First-principles data

- Ru(0001), with a quarter layer of O in hcp hollows (2×2), W atom (in Cl3OW; bonded to O and 3 Cl, and to O and Ru of the surface) of reacted WOCl4 (split into Cl3OW (on O and Ru) and Cl (on Ru)), coverage 0.99 per nm²: r2SCAN on r2SCAN+rVV10 geometries (remark: other products may be lower) initial-state Bader charge of W (no core hole) 2.19 e, Bader atomic charge q(W) in the core-hole final state, hole charge counted 1.78 e, Bader electrons gained by the adsorbate upon core-hole creation (overestimates the charge transfer) 1.13
- amorphous SiO$_2$ with a surface Si-CH$_3$ density of 4.1 nm⁻², etch step (*O)3Si(CH3) + HF(g) → (*O)2SiF(CH3) + *OH (HF breaking the Si-O back bond), at the Si that starts bonded to O at 1.62, O at 1.64, O at 1.67 and C at 1.85 Å, whose 1.62 Å bond breaks, 1.45 nm² cell: r2SCAN+rVV10 (remark: one patch of a glass that a learned potential made; one site of one small amorphous model) Si-F distance at the transition state (a bond that the reaction forms) 1.96 Å, O-H distance at the transition state (a bond that the reaction forms) 1.10 Å, scissile F–H bond length in the transition structure 1.28 Å, scissile Si–O bond length in the transition structure 1.78 Å, lower bound on the magnitude of the TS imaginary frequency 524 cm⁻¹
- Co(0001) (clean surface), reaction HfCl4 → HfCl3* + Cl* at a full inhibitor layer of acetylacetone (enol) (bound by Hacac → C5H7O2* + ½ H2; 2.7 per nm²), 1.47 nm² cell, gas at 10 Pa: transition-state theory on optB88-vdW//r2SCAN+rVV10 (remark: not checked against measurements; from a constrained structure, not a true saddle; the inhibitors move aside, over an unknown barrier; the product can fall back, so it assumes a further step that takes 1 s; the top may be a constrained point on the way into the layer; with estimated vibrations) log10 of the net rate per site in s⁻¹ at 150 °C, ignoring competing reactions -1.4, log10 of the net rate per site in s⁻¹ at 250 °C, ignoring competing reactions -3.5, log10 of the net rate per site in s⁻¹ at 350 °C, ignoring competing reactions -4.9
- bare Rh(111) slab, surface Rh atom (bonded to 9 Rh, and to Ru of the adsorbate; level with the adsorbate-free surface's top heavy atom) beside intact adsorbed RuO4, coverage 1.01 per nm²: PBEsol ΔSCF on r2SCAN+rVV10 geometries (remark: its lab check passed, but had no case like this; partly dissociated, with a bond stretched by over 18%; at best metastable, as a reacted form is lower) E$_B$(Rh 3d5/2) (E$_F$ = 0, calibrated to one experimental line) 307.07 eV, Rh 3d5/2 core-level shift with respect to the substrate line -0.15 eV
- V_O near the nitrided SiO$_2$/polar-face 4H-SiC interface, 5.5 Å into the amorphous SiO2 from interface 1, the Si face, (0001), of 4H-SiC against nitrided SiO2, at a site bonded to 2 Si: HISS (remark: one site in one model; not converged with the cell's size; the same calculation in HSE06 missed its lab check) effective correlation energy U for defect charge q = +1 -1.55 eV
- gaseous SiF3(OPh), name: trifluoro(phenoxy)silane: ωB97M-V without VV10//ωB97X-D3(BJ) (remark: not checked against measurements) orientationally averaged static electronic polarizability 13.9 Å³
- the reaction Ni(CH2CHCH2)(Cp)* → Ni(Cp)* + CH2CHCH2* on Al/Ni-terminated NiAl(110): optB88-vdW//rev-vdW-DF2 (remark: this method puts whole depositions too far uphill) energy change of the surface reaction, each species adsorbed on its own -1.30 eV
- intermediate of the gas-phase ligand exchange Co(acac)2 + BH3 → CoH(acac) + BH2OC(CH3)(CHC(CH3)(O)), quartet, with both the old and the new bonds; acac: acetylacetonate: ωB97X-D3(BJ) Co-O bond length (bond that breaks during the reaction) 2.02 Å, Mayer bond order of the Co–O bond broken in the reaction 0.60, B-H bond length (bond that breaks during the reaction) 1.28 Å, Mayer bond order of the B–H bond broken in the reaction 0.71, Co–H separation for the bond created by the reaction 1.82 Å, Mayer bond index of the Co-H bond that the reaction creates 0.30
- isolated neutral Zr–Cs atom pair, lowest electronic state found, the interaction energy over the bare nuclei's repulsion: scalar-relativistic r2SCAN (remark: not checked against measurements) screening function φ(0.8 Å) 0.0161, screening function φ(0.9 Å) 0.0117, screening function φ(1 Å) 0.00874
- Y,Sc-codoped polar orthorhombic (Pca2_1) Hf$_{0.5}$Zr$_{0.5}$O$_2$ with Y on 6.25% and Sc on 6.25% of the cation sites and compensating vacancies on 3.12% of the O sites, stress-free, one quasi-random Hf14Zr14Y2Sc2O62 cell, uniform polarization reversal through the tetragonal structure: DFT (PBEsol) (remark: not checked against measurements; the polar phase is strongly distorted; probably an upper bound) activation barrier for ferroelectric switching 23.2 meV per formula unit
- hydrogenated amorphous SiCN with 21 atomic percent hydrogen (simulated as Si$_{46}$N$_{32}$C$_{26}$H$_{28}$), reaction Si-H + H2O → Si-OH + H2 of one molecule with one Si-H bond, at one 1.49 Å bond picked as typical, with the attacked Si bonded to 1 H, 1 N and 2 C, and the leaving H to 1 Si: PBE0-D3(BJ) on r2SCAN+rVV10 geometries (remark: barely checked against measurements; the glass is a bond-switching model; this glass's gap and easiest reactions may be those of defects; probably about 0.2 eV too low, to judge by coupled cluster on molecules) E(TS) − E(free molecule) − E(empty glass) 1.45 eV
- dissociative attachment process e + CBr$_2$ → Br⁻ + CBr in the gas phase: B2GP-PLYP-D3(BJ)//ωB97X-D3(BJ) (remark: not checked against measurements) reaction threshold energy from thermochemistry at 0 K -0.61 eV